NaAu5Zn (I-4m2), on the lattice of SrAu5Zn; r2SCAN meta-GGA (remark: doubtful: the k-mesh, or the interpolation on it, may be too coarse); mean density of states in a window of roughly ±0.2 eV centred on E_F 0.242 states/eV per atom
ZrTi2Si2 (P4/mbm), -3% uniaxial strain along [001]; r2SCAN meta-GGA; mean density of states in a window of roughly ±0.2 eV centred on E_F 0.724 states/eV per atom; E_strain 7.365 meV/atom; axial stress under uniaxial loading (tensile positive) -5.011 GPa
PtCo3Al4 (P4/mmm); DFT (PBEsol); mean density of states in a window of roughly ±0.2 eV centred on E_F 0.340 states/eV per atom; G_H 108.4 GPa; polycrystalline Young's modulus (Hill) 274.7 GPa; single-crystal elastic constant C11 358.8 GPa; single-crystal elastic constant C12 88.63 GPa; single-crystal elastic constant C13 152.9 GPa
SnIn2GeP4 (Fmm2), -3% biaxial strain in the (001) plane; r2SCAN meta-GGA; mean density of states in a window of roughly ±0.2 eV centred on E_F 0.131 states/eV per atom; E_strain 15.14 meV/atom; average in-plane stress (σ_xx + σ_yy)/2 (tensile > 0) -3.327 GPa
LaPd3B (Pm-3m); AM05; mean density of states in a window of roughly ±0.2 eV centred on E_F 0.858 states/eV per atom
In5AgLa (P4/mmm, #123), ε_biax = -2.25% in the (001) plane; DFT (PBEsol) (remark: doubtful); mean density of states in a window of roughly ±0.2 eV centred on E_F 0.431 states/eV per atom
Al3NiPt2 (P-4m2, #115); DFT (PBEsol); mean density of states in a window of roughly ±0.2 eV centred on E_F 0.500 states/eV per atom
Cu3MoSe4 (P-43m, #215); PBEsol+SOC; mean density of states in a window of roughly ±0.2 eV centred on E_F 0.854 states/eV per atom